Computed values

When a (112) slab of NbW [#65] is calculated with r2SCAN+rVV10, the vacuum work function is 4.29 eV.
We ran r²SCAN on a (011) slab of MnPtZn2 [#59] and found that its vacuum work function is 3.99 eV.
We ran r²SCAN on the (10-1) surface of Tm13In2 [C2/m] and found that its vacuum work function is 3.24 eV.
We ran r²SCAN on a (201) slab of U2Ru5In [#55] and found that its vacuum work function is 3.95 eV.
When the (110) surface of Li4TaO5 [I4/m] is calculated with r²SCAN, the vacuum work function is 6.16 eV.
We ran r²SCAN on a (010) slab of B33 ZrAl and found that its vacuum work function is 3.14 eV.
When the (100) surface of Ta4GeB [P4/mcc] is calculated with r²SCAN, the vacuum work function is 4.51 eV.
When a (210) slab of Nb3Sb [#223] is calculated with r²SCAN, the vacuum work function is 4.11 eV.